DFT results

N2 O1 Si2 [#36], Si-site Sc, charge 0, spin 1/2, about C1 symmetry, nucleus: O with 2 Si at 1.62 to 1.64 Å, 2.7 Å from the atom with the most spin by DD-PBE0 on HSE06 geometries => ¹⁷O isotropic hyperfine coupling constant -5.72 MHz, ¹⁷O anisotropic hfi parameter (A∥ − a)/2 -5.01 MHz, e²qQ/h for ¹⁷O -5.53 MHz, Voronoi spin population of the atom 0.026 electrons